Calculated properties

Crystal	Space group	Case	Method	Result
TaWS2Se2	Cm	-	r²SCAN+SOC	density of states within about 0.2 eV of the Fermi level 0.410 states/eV per atom
hafnium zirconium tantalum silicide Hf2ZrTaSi2	Fmm2	-	r²SCAN+SOC	density of states within about 0.2 eV of the Fermi level 0.400 states/eV per atom
Ru2NiAl3	P4/mmm	-	MGGAC	density of states within about 0.2 eV of the Fermi level 0.470 states/eV per atom
FeCoNi3	I4mm	(110) surface, 3.5 Å film	r²SCAN+rVV10	density of states within about 0.2 eV of the Fermi level 1.006 states/eV per atom; spin polarisation near the Fermi level -70.65 %; largest spin moment on one atom 3.276 μB
intermetallic FeIr2	P-3m1	-	PBEsol	density of states within about 0.2 eV of the Fermi level 1.000 states/eV per atom; mean Fermi velocity 4.602 10⁵ m/s; spin polarisation near the Fermi level -1.08 %; shear modulus (Hill average) 192.2 GPa; Young's modulus (Hill average) 476.3 GPa; elastic constant C11 614.6 GPa
Mo2ReS4Se2	Cm	-	r²SCAN+D3(BJ)	density of states within about 0.2 eV of the Fermi level 0.586 states/eV per atom
intermetallic V2CoPd(110) surface	P4/mmm	film thickness 5.5 Å	HSE06	density of states within about 0.2 eV of the Fermi level 0.643 states/eV per atom
ScAgZn2	Fm-3m	(110) surface, 9.0 Å film	r²SCAN+SOC	density of states within about 0.2 eV of the Fermi level 0.372 states/eV per atom